Formula	Space group	Case	Functional	Remark	Result
ordered Rb2Zn0.5Cd0.5Ge0.5Sn0.5	Cm	-	HSE	-	Ge-site bond length averaged over the 2 nearest neighbours 2.521 angstrom
Cu2ZnSnS4	P-42c	-	SOGGA11-X	-	calculated VBM–CBM gap 3.24 eV
TaW3Pt2	Cmmm	-	GGA-PBEsol	-	electronic density of states near the Fermi level (within about 0.2 eV) 0.567 states/eV per atom; VRH shear modulus G 77.77 GPa; modulus of elasticity (Hill average) 214.9 GPa; Poisson's ratio (Voigt–Reuss–Hill average) 0.382; isotropic aggregate V_P 4.524 km/s; transverse elastic wave velocity in the polycrystal 1.978 km/s
MgHg7Te8	I-42m	-	r²SCAN	-	formation energy per atom -0.30 eV/atom
Nb3VAu2	P-1	-	MS-B86bl	-	electronic density of states near the Fermi level (within about 0.4 eV) 0.703 states/eV per atom
PuZn2	P6/mmm	-	GGA-PBEsol	-	electronic density of states near the Fermi level (within about 0.2 eV) 1.665 states/eV per atom; mean Fermi speed 1.478 10⁵ m/s; spin polarisation near the Fermi level 71.26 %; VRH shear modulus G 50.52 GPa; modulus of elasticity (Hill average) 125.7 GPa; elastic stiffness c11 167.3 GPa
Fe9Co2Ni	P4/mmm	-	HSE	-	transverse elastic wave velocity in the polycrystal 3.457 km/s; elastic Debye temperature θ_D 499.1 K
Tl2GeSe3	P-1	-0.75% biaxial strain in the (001) plane	PET-MAD-S 1.6 (machine-learned potential)	-	energy relative to the unstrained structure 0.318 meV/atom; mean in-plane normal stress in the tension-positive convention -0.236 GPa
Si2C3	C2/m	+1% uniaxial strain along [100]	r²SCAN	-	calculated VBM–CBM gap 1.31 eV
Y3Co7Pt2	R-3m	-	DFT-LDA	-	net magnetization 0.62 μB per atom
VFe2	I4/mmm	-	SevenNet-0 (machine-learned potential)	-	formation energy per atom -0.19 eV/atom
CuBiO2	P21/m	-2.25% biaxial strain in the (001) plane	GGA-PBEsol	-	calculated direct band gap 1.179 eV
Ba2Bi2O5	P21/c	at 1.5 GPa	HSE	-	calculated VBM–CBM gap 2.83 eV
ordered NiGe0.5Si0.5	P4/nmm	-	HSE	doubtful: it includes the strain energy of another functional's geometry	formation energy per atom -0.36 eV/atom
La2Y3LuO9	P3m1	-3.6% uniaxial strain along [0001], other dimensions held	GGA-PBEsol	-	energy relative to the unstrained structure 9.915 meV/atom; stress along the uniaxial loading direction (positive for tension) -6.120 GPa
ordered Sn0.5Ge0.5S0.5Se1.5	P21/m	+4.5% biaxial strain in the (100) plane	HSE06+D3	-	calculated VBM–CBM gap 0.87 eV